{"formula": "LaOs₄As₁₂", "sg": "Im-3", "case": "after r2SCAN structural relaxation", "xc": "PBEsol + Boltzmann transport with a constant mean free path", "remark": "the same calculation in r2SCAN missed its lab check", "ordinary weak-field Hall coefficient at 295 K (negative if electron-like) [×10⁻¹⁰ m³/C]": 15.5}
{"formula": "SiHBr₃(a) → SiBr₃(a) + H(a) on the Si-terminated (112) face of the tetragonal polymorph of WSi₂", "xc": "r²SCAN+rVV10//rev-vdW-DF2", "remark": "not checked against measurements", "reaction energy (each species adsorbed separately) [eV]": -1.54}
{"formula": "cyclo[CH2CH2CH2CHCH] adsorbed on Sc/Si-terminated ScSi(010) (axes c < a < b)", "xc": "detailed balance with unit sticking on rev-vdW-DF2", "remark": "this method missed its lab check on binding energies; the program warned about an electronic state", "log10 of the desorption rate constant in s⁻¹ (200 °C)": 8.0, "log10 of the desorption rate constant in s⁻¹ (300 °C)": 9.6, "log10 of the desorption rate constant in s⁻¹ (400 °C)": 10.7}
{"formula": "wurtzite Al0.67Sc0.33N with Ti on 18.8% of the cation sites and compensating vacancies on 6.25% of the cation sites", "case": "stress-free, one quasi-random Al20Sc16Ti9N48 cell, single domain", "xc": "r²SCAN+rVV10", "remark": "this method missed its lab check", "piezoelectric constant d33 [pm/V]": 219.1, "piezoelectric constant d31 [pm/V]": -71.6, "piezoelectric constant d15 [pm/V]": -0.2, "piezoelectric constant d33,f of a clamped film (along c) [pm/V]": 52.51}
{"formula": "silicon", "case": "Cl-C pair (Clᵢ–C_Si), C1 geometry, q = +1", "xc": "PBEsol at r²SCAN's lattice", "bond length C-Si (the shortest at the defect, 64-site cell, one k-point) [Å]": 1.940, "mean distance from Cl to 2 Si neighbours (for the defect's Cl, 64-site cell, one k-point) [Å]": 2.169}
{"formula": "gas-phase dissociative electron attachment e⁻ + MoO2Et → MoO2 + C2H5⁻", "xc": "PBE0-D3(BJ)//ωB97X-D3(BJ)", "remark": "not checked against measurements", "thermochemical threshold energy at 0 K [eV]": 3.46}
{"formula": "SiH3 adsorbed on Si-terminated NiSi2(111) precovered with 3.3 acac per nm²", "case": "1.54 nm² cell, acac: acetylacetonate", "xc": "r²SCAN+rVV10//rev-vdW-DF2", "remark": "the same calculation in rev-vdW-DF2 missed its lab check on clean surfaces", "formation energy (against SiH4(g) and H2(g)) [eV]": -0.50}
{"formula": "bare TiN(100)", "case": "C atom (bonded to 3 F and C; one of 2 alike) of intact adsorbed hexafluoroacetylacetone (enol), coverage 0.86 per nm²", "xc": "RPBE ΔSCF on r²SCAN+rVV10 geometries", "remark": "its lab check passed, but had no case like this; at best metastable, as a reacted form is lower", "core-level C 1s binding energy (from the Fermi level, calibrated to one measured line) [eV]": 291.84}